Simulation summary

Formula & Symmetry & System & Theory & Remark & Total magnetic moment per atom [μ_B/atom] & measured \\
\hline
Ce$_{2}$Se$_{2}$BrCl & P$\bar{4}$m2, #115 & uniaxially strained by +1% along [001] & GGA-PBEsol & - & 0.3 & - \\
Lu2Ni3MnGe4 & P-4m2 & - & LDA & doubtful & 0.2 & - \\
PtCo$_{4}$ & I4/m, #87 & - & r²SCAN & - & 1.6 & - \\
Ni$_{2}$Pd$_{8}$Ga & C2/m, #12 & antiferromagnetic order between adjacent (110) planes & GGA-PBEsol & - & 0.0 & - \\
HfTiVSe$_{6}$ & Cm, #8 & uniaxially strained by -1.5% along [010] & HSE06+D3(BJ) & - & 0.2 & - \\
ZrMnPt2 & I-4m2 & spins parallel & r²SCAN-L & - & 0.9 & - \\
Li$_{2}$CoCrO$_{4}$ & C2/m, #12 & uniaxially strained by +1% along [001] & GGA-PBEsol & - & 0.0 & - \\
Cd$_{2}$NiC$_{10}$N$_{4}$O$_{8}$H$_{14}$Cl$_{4}$ & P$\bar{1}$, #2 & - & r²SCAN & - & 0.0 & - \\
CoNi$_{7}$ & Fm$\bar{3}$m, #225 & -0.5% isotropic strain within the (001) plane & LDA & - & 0.7 & - \\
Sc$_{2}$Mn$_{4}$SiGeC$_{2}$ & Amm2, #38 & - & LDA & - & 0.5 & - \\
Cu$_{2}$CoI$_{4}$ & Fmm2, #42 & +2.25% isotropic strain within the (001) plane & HLE16 & - & 0.0 & - \\
FeO & P63/mmc & spins up-up-down & LDA+U & - & 0.7 & - \\
Ba$_{2}$NiF$_{6}$ & P$\bar{3}$m1, #164 & - & PBEsol+U & - & 0.2 & - \\
grattarolaite (Fe$_{3}$PO$_{7}$) & R3m, #160 & - & r²SCAN & not the ground state & 1.4 & - \\
VRh & Pmma, #51 & lattice fixed to that of NbRh & PBEsol+SOC & - & 0.4 & - \\
Cr$_{4}$SiN$_{3}$ & P6$_{3}$/mmc, #194 & lattice fixed to that of Cr$_{4}$AlN$_{3}$ & GGA-PBEsol & - & 0.8 & - \\
HfTi2Cr2N5 & R3m & on the lattice of HfTi2Mo2N5 & GGA-PBEsol & - & 0.4 & - \\
LiCrTe$_{2}$ & P$\bar{3}$m1, #164 & moments aligned in the same direction & r²SCAN & - & 0.8 & - \\
La$_{3}$MnSb$_{5}$ & P6$_{3}$/mcm, #193 & - & r²SCAN & - & 0.4 & - \\
Cu2CrSiSe4 & Pmn21 & +2.4% biaxial strain in the (100) plane & r²SCAN & - & 0.5 & - \\
Ca$_{3}$FeNb$_{2}$O$_{9}$ & P$\bar{3}$m1, #164 & - & r²SCAN & - & 0.3 & - \\
LuNi$_{5}$ & P6/mmm, #191 & - & r²SCAN & - & 0.3 & - \\
FeB-type MnB & - & -0.75% isotropic strain within the (010) plane & r²SCAN-L & - & 1.0 & unstrained MnB (Pnma): saturation moment per atom 0.96 μB (0 K) \\
Ca3HfMn2O9 & P-3m1 & - & rSCAN & - & 0.0 & - \\